DFT results

SiWO4 (Cmmm), (100) surface, 12.7 Å film | PBE | work function: 5.32 eV
BaZrTe6 (Amm2), sheet, 1 layer | r2SCAN | calculated band gap: 0.00 eV